Simulation summary

| formula | space group | system | functional | remark | result |
|---|---|---|---|---|---|
| rhombohedral yttrium oxide fluoride | - | Ag substitutional on Y | DD-RSH-CAM | - | distance from the Ag atom to its nearest neighbour, O (charge -2) 2.43 Å; displacement of the Ag atom from the lattice site (charge -2) 0.08 Å; distance from the Ag atom to its nearest neighbour, O (charge -4) 2.58 Å; displacement of the Ag atom from the lattice site (charge -4) 0.80 Å |
| dysprosium sesquioxide | Ia-3 | Ag substitutional on Dy, lattice site of multiplicity 8 and Wyckoff letter a, bonded to 6 O, bond lengths averaging 2.28 Å | DD-RSH-CAM | - | distance from the Ag atom to its nearest neighbour, O (charge -1) 2.23 Å; displacement of the Ag atom from the lattice site (charge -1) 0.00 Å; distance from the Ag atom to its nearest neighbour, O (charge -2) 2.47 Å; displacement of the Ag atom from the lattice site (charge -2) 0.07 Å |
| tetragonal BaTiO3 | P4mm | Ag on Ba's site | DD-RSH-CAM | the perfect host is probably unstable at 0 K | distance from the Ag atom to its nearest neighbour, O (charge +1) 1.97 Å; displacement of the Ag atom from the lattice site (charge +1) 1.42 Å; distance from the Ag atom to its nearest neighbour, O (charge -1) 2.62 Å; displacement of the Ag atom from the lattice site (charge -1) 0.26 Å |